DFT results

r²SCAN+rVV10 gives Ag2 Au1 Te2 Tl1 (space group C2/m, No. 12) a total magnetic moment per atom of 0.0 μB per atom.
r2SCAN gives Ba1 F7 Ga1 Sn1 (space group P-1, No. 2) a total magnetic moment per atom of 0.0 μB per atom.
r2SCAN gives Cu4 In1 Zr1 (space group F-43m, No. 216) a total magnetic moment per atom of 0.0 μB per atom.
r2SCAN predicts that Lu1 Ru1 Ta8 (space group P4/nmm, No. 129) has a total magnetic moment per atom of 0.0 μB per atom.